Simulation summary

crystal & system & method & remark & result \\
\hline
clean rutile SnO$_2$(110) & ordered monolayer of the carboxylic acid C19H38O2 (R-COOH → RCOO* + H*, R = octadecyl, H* on a surface anion) & r2SCAN+rVV10 on rev-vdW-DF2 geometries & not checked against measurements; sensitive to the slab's thickness; a small difference, which magnifies errors; at one density or more, not every molecule is bonded to the surface; at one density or more, protons moved, so the layer isn't quite the equation's product & ΔE$_{rxn}$ per additional molecule for a coverage change from 3.11 to 4.66 nm⁻² (exothermic if negative) -2.5 eV \\
bare Ni(111) & ordered monolayer of the amine C8H19N (R-NH2 → RNH2*, R = octyl) & r2SCAN+rVV10 on rev-vdW-DF2 geometries & not checked against measurements; a small difference, which magnifies errors; at one density or more, not every molecule is bonded to the surface & ΔE$_{rxn}$ per additional molecule for a coverage change from 4.81 to 5.50 nm⁻² (exothermic if negative) -1.0 eV \\